We ran r2SCAN+U on Mg1 O6 Rh2 Ti1 [R3] and found that its share of the positive part of the expansion at 300 K that modes with a negative Grüneisen parameter cancel, by r2SCAN+U is 0.00 % and its mean linear thermal expansion at 300 K in the full quasi-harmonic approximation by r2SCAN+U is 6.0 10⁻⁶/K.
We ran r2SCAN+U on Er2Mo2O7 [P21] and found that its share of the positive part of the expansion at 300 K that modes with a negative Grüneisen parameter cancel, by r2SCAN+U is 0.00 % and its mean linear thermal expansion at 300 K in the full quasi-harmonic approximation by r2SCAN+U is 5.9 10⁻⁶/K.